Calculated properties

At the r2SCAN-D4//ωB97X-D3(BJ) level, the homogeneous gas reaction in which Rh(CH₃)F₅ and Al(CH₃)₃ swap ligands to yield Rh(CH₃)₂F₄ and Al(CH₃)₂F (remark: not checked against measurements; a species has a lower, rearranged form; a far lower saddle may exist; a species is a high-lying quartet, not what would really form) shows a transition-state enthalpy at 298 K relative to the separated reactants, quartet path, step 2 of 2 of -341.2 kJ/mol.
At the r2SCAN on r2SCAN+rVV10 geometries level, a C atom (bonded to N and 2 C; C-N 1.37 Å, C-C 1.40 to 1.41 Å) of intact adsorbed benzotriazole on hydroxylated anatase TiO₂(001) at a terminal OH coverage of 4.7 nm⁻² (θ = 0.78 nm⁻²) (remark: the real surface's full reconstruction is left out) shows a Q_Bader of C (ground state) of 0.48 e, a Bader atomic charge q(C) in the core-hole final state, hole charge counted of -0.81 e and an adsorbate's uptake of Bader electrons in response to core ionisation (overstates the charge transfer) of 0.11.
According to CCSD(T)//ωB97X-D3(BJ), the gas-phase dissociative ionization e⁻ + TiF4(NCMe) → TiF4 + MeCN⁺ + 2 e⁻ (NCMe: acetonitrile) (remark: not checked against measurements; some of this molecule's thresholds have a large triples correction) has a thermochemical threshold at 0 K of 12.72 eV.
At the r2SCAN+rVV10 level, the band of the rock of BH3 bonded to Si (2 modes per cell) at the reacting site after the step B2H6(g) → BH3* + BH3(g) (at an adatom and the nearest rest atom (bare Si and bare Si)) on clean Si(111)-2×2 with adatoms (cell area 1.5 nm²) (remark: not checked against measurements; the product may have lower forms) shows an infrared band strength per cell for out-of-plane polarisation of 0.0 km/mol.
At the r2SCAN level, an H atom (neighbours In at 1.81 Å (which has 4 O), In at 2.04 Å (5 O); nearest O at 2.36 and 2.86 Å; H at 2.17 Å) at an O vacancy holding two H (charge 0; as two H on metals; the missing O was bonded to 2 In and 2 Ga; nearest metals In at 1.9 Å, Ga at 2.1 Å, In at 2.1 Å, Ga at 2.9 Å and Ga at 3.4 Å) in amorphous In-Ga oxide (In:Ga = 2:1) (remark: such values missed their lab check, which had only other elements; a learned potential made the glass; includes a lasting rearrangement of the glass) shows a ²H quadrupole coupling constant C_Q of 0.063 MHz and an asymmetry η_Q of the quadrupole coupling tensor of 0.11.
At the RPBE//rev-vdW-DF2 level, SiH₃CH₃ on Si-terminated NbSi₂(10-12) with 16.3 F atoms per nm² preadsorbed (surface cell area 1.53 nm²) (remark: the same calculation in rev-vdW-DF2 missed its lab check on clean surfaces; the surface itself rearranges; it may split as it lands; the layer has a lower arrangement that the search missed; may include a further rebuilding of the surface; it binds differently on the clean surface) shows a change in E_ads with respect to the pristine surface (positive = less strongly bound) of 0.29 eV.
At the HSE06 level, an As vacancy near the interface of pseudomorphic In0.5Ga0.5P on GaAs(001) (2.1 Å into the GaAs from interface 1, at a site bonded to 4 Ga) (remark: one site in one model; one charge is only metastable; this method missed its lab check) shows a (+3/+1) charge transition level above the VBM of GaAs of -0.09 eV, a trap depth below the GaAs conduction band edge, +3/+1 transition of 1.33 eV, a (+3/+1) charge transition level above the VBM of In₀.₅Ga₀.₅P of 0.27 eV, a trap depth below the In₀.₅Ga₀.₅P conduction band edge, +3/+1 transition of 1.49 eV, a (+2/+1) charge transition level above the VBM of GaAs of -0.24 eV and a trap depth below the GaAs conduction band edge, +2/+1 transition of 1.49 eV.
According to HSE06, a vacancy of Al in theta-Al2O3 (C2/m) (on the Al site with 4 O neighbours at a mean 1.77 Å, net spin 3 μB at charge 0 and 2 μB at charge -1) (remark: the spin is unsure) has a (0/-) level relative to the valence band maximum of 1.18 eV and a (0/-) level's depth below the conduction band minimum of 5.40 eV.
At the r2SCAN level, As grain-boundary diffusion in fcc Rh along the Σ5 (310)[001] symmetric tilt boundary (remark: this method missed its lab check; may depend on the cell's width) shows an E_a along [001], with any defect formation energy included of 1.57 eV, an E_a along [1-30], with any defect formation energy included of 2.05 eV, a minimum activation energy over directions, referenced to bulk diffusion of -1.17 eV and an activation energy in the easiest direction minus the bulk value, plus the segregation energy of -2.21 eV.
According to r2SCAN ΔSCF on r2SCAN+rVV10 geometries, an I atom (bonded to Ti, and to 3 Ru of the surface; one of 2 alike) of intact adsorbed TiI4 on bare (0001)-oriented ruthenium surface (θ = 0.99 nm⁻²) (remark: not checked against measurements; partly dissociated, with a bond stretched by over 18%; at best metastable, as a reacted form is lower) has a core-level I 3d5/2 binding-energy shift (relative to I bonded to Ti in gaseous titanium tetraiodide, after adding the adsorbate-free surface's work function) of -1.00 eV, an initial-state part of the I 3d5/2 shift (relative to I bonded to Ti in gaseous titanium tetraiodide, after adding the adsorbate-free surface's work function) of 1.38 eV and a final-state (screening) part of the I 3d5/2 shift (relative to I bonded to Ti in gaseous titanium tetraiodide, after adding the adsorbate-free surface's work function) of -2.38 eV.
According to r2SCAN+rVV10, the reaction O-H* + InMe3 → O-InMe2* + CH4 (first ligand exchange) on TiN(111) with a complete O monolayer in place of the next N and H on 33% of the O sites (0.93 nm² surface cell) has a formed In-O bond length in the final state (FS) of 2.31 Å.
According to rev-vdW-DF2//r2SCAN+rVV10, HBr adsorbate on NH₂/NH-terminated β-Si₃N₄(10-10) (4.5 NH₂ nm⁻², 4.5 NH nm⁻²) (coverage 0.76 per nm², reacted: split into Br (unbound) and H (on N), 1 Br-H bond opened) (remark: not checked against measurements; other products may be lower) has an energy of reactive adsorption from the gas phase, negative for exothermic adsorption of -1.68 eV.